When SrLaAgS3 [Pnma] is calculated with evGW0 from r2SCAN, the minimum direct band gap (evGW0) is 3.67 eV.